Q: What does r2SCAN+rVV10 give for Na4WSe4S (P21/c)?
A: The volume is 27.7 Å³ per atom.

Q: What does r²SCAN give for Ni2FeSn (Fm-3m)?
A: The volume is 13.2 Å³ per atom.

Q: What does r²SCAN give for V3Tc2C3 (I4/mmm)?
A: The volume is 10.4 Å³ per atom.

Task: estimate the r²SCAN result for orthorhombic Sc4Ni2In3Si (Pmm2).
Answer: volume 18.9 Å³ per atom

Task: estimate the r²SCAN result for tetragonal Cr2GaGe (P4/nmm).
Answer: volume 15.3 Å³ per atom

Task: estimate the r²SCAN result for monoclinic Hg2SeS4 (C2).
Answer: volume 26.3 Å³ per atom

Q: What does r²SCAN give for CuZr2O5 (P212121)?
A: The volume is 12.6 Å³ per atom.

Q: What does r²SCAN give for monoclinic CaHfGe2 (P21/m)?
A: The volume is 20.7 Å³ per atom.

Task: estimate the r2SCAN+U result for tetragonal CeClF (P42/mmc).
Answer: volume 27.5 Å³ per atom

Q: What does r2SCAN+rVV10 give for monoclinic Mg5Se3S2 (C2/m)?
A: The volume is 19.2 Å³ per atom.

Task: estimate the r²SCAN result for AlTi3N5 (I41/amd).
Answer: volume 10.2 Å³ per atom

Task: estimate the r2SCAN+U result for rhombohedral Na2Sr2Ti9V2TcO28 (R-3).
Answer: volume 11.0 Å³ per atom

Task: estimate the r²SCAN result for monoclinic BaSn2O5 (C2/m).
Answer: volume 14.1 Å³ per atom

Task: estimate the r2SCAN+rVV10 result for orthorhombic SrVO3F (Pnma).
Answer: volume 13.2 Å³ per atom

Task: estimate the r²SCAN result for rhombohedral AuGaSiF6 (R3m).
Answer: volume 16.2 Å³ per atom

Q: What does r2SCAN+rVV10 give for trigonal MgSb4Te4 (P-3m1)?
A: The volume is 31.1 Å³ per atom.

Q: What does HSE give for rhombohedral La4Tc3O12 (R-3)?
A: The volume is 12.6 Å³ per atom.

Q: What does r²SCAN give for monoclinic Mg3TaO5 (Cm)?
A: The volume is 10.8 Å³ per atom.

Task: estimate the r²SCAN result for monoclinic La2HfO5 (P21/c).
Answer: volume 14.1 Å³ per atom

Q: What does r2SCAN+rVV10 give for monoclinic ScGa2CrSe6 (Cm)?
A: The volume is 23.7 Å³ per atom.

Task: estimate the r²SCAN result for monoclinic CoNi2B2 (C2/m).
Answer: volume 8.3 Å³ per atom

Q: What does r2SCAN+U+rVV10 give for triclinic Bi2AlO5 (P1) (nonmagnetic calculation)?
A: The volume is 12.9 Å³ per atom.

Task: estimate the r²SCAN result for monoclinic Ga2HfO3 (C2/m).
Answer: volume 18.0 Å³ per atom

Q: What does HSE give for triclinic Zr2WN4 (P-1)?
A: The volume is 12.4 Å³ per atom.